CsAgScCl5 (C2/c); HSE; theoretical band gap: 4.15 eV
ScNb2Pd9 (I4/mmm); r²SCAN; theoretical band gap: 0.00 eV
AlTeBr (C2/m); HSE; theoretical band gap: 2.91 eV
C6H11I3N2 (P-1); HSE; theoretical band gap: 2.28 eV